dehydrated a-SiO2 (strained, exposed Si sites, 1.4 free OH nm⁻²), surface Si atom (bonded to 3 O, and to Cl of the adsorbate; 1.5 Å below the adsorbate-free surface's top heavy atom) beside reacted Si(nPr)Cl3 (split into C3H7Cl2Si (on O) and Cl (on Si)), θ = 0.69 nm⁻²
functional: r2SCAN on r2SCAN+rVV10 geometries
remark: one small patch, and a learned potential made the glass; the surface is metastable, as it has a lower form; other products may be lower
ground-state Bader charge of Si: 3.17 e
Si Bader charge (core-hole state, incl. hole charge): 3.25 e